DFT results

compound; space group; observed; functional; remark; computed band gap [eV]
HoZnAsO; P4/nmm; -; HSE06 hybrid DFT; 4f levels left out; 1.75
rubidium lanthanum cadmium oxide (RbLaCdO3); P21/m; -; HSE06 hybrid DFT; -; 3.61
C6H11AlCl2O; P-1; -; r2SCAN+rVV10; -; 6.38
sodium holmium sulfide (NaHoS2); R-3m; -; HSE06 hybrid DFT; 4f levels left out; 3.22
cesium cobalt palladium fluoride (Cs2CoPd3F12); P-1; -; HSE06 hybrid DFT; -; 1.99
LiSr3Be3(BO3)3F4; R3m; -; HSE06 hybrid DFT; -; 6.79
Ti3SnO8; P2; -; HSE06 hybrid DFT; -; 4.01
silver bismuth manganese sulfide (Ag2BiMnS4); Pmn21; -; r2SCAN meta-GGA; -; 0.00
alpha-sulfur; -; band gap = 2.5 eV; HSE06 hybrid DFT; -; 3.00
intermetallic KLaAu2Bi2; P-3m1; -; HSE06 hybrid DFT; -; 0.00
mercury beryllium telluride (HgBeTe2); Cm; -; HSE06 hybrid DFT; -; 1.56
titanium tin vanadium sulfide (TiSn2V2S6); C2/m; -; r2SCAN meta-GGA; -; 0.00